crystal & space group & system & functional & remark & residual resistivity in the dilute limit (averaged over directions) [μΩ cm per at.%] \\
\hline
TiSi2 & Cmcm & off-center O on Ti's site & LAK + defect scattering theory & not checked against measurements & 123 \\